Computed values

* Ta3AgAu2 (C2/m): HSEsol bulk modulus K 212 GPa
* Ba2SbBr (P4/mmm, no. 123): MACE-MPA-0 (machine-learned potential) bulk modulus K 25 GPa
* Hf2SiGe (Pmn21): PET-MAD-S 1.6 (machine-learned potential) bulk modulus K 136 GPa
* Rb2SeI6 (Fm-3m, no. 225): LDA bulk modulus K 26 GPa
* Al2PAs (R3m, no. 160): PBEsol bulk modulus K 79 GPa
* Mo3Cr (Pm-3n): r²SCAN bulk modulus K 272 GPa
* Au3TaSSe3 (R3m, no. 160): PET-MAD-S 1.6+D3(BJ) (machine-learned potential) bulk modulus K 46 GPa
* Ti4IrAu (P4/mmm, no. 123): PBEsol bulk modulus K 168 GPa
* K2AcLaS4 (P2/m, no. 10): PBEsol bulk modulus K 38 GPa
* AgGaP2Se4S2 (C2): HSE06+D3(BJ) bulk modulus K 36 GPa
* B2 ScCu (Pm-3m, no. 221): PET-OMAD-S (machine-learned potential) bulk modulus K 90 GPa
* Ir2Ag5 (C2/m, no. 12): PET-OMat-S (machine-learned potential) bulk modulus K 102 GPa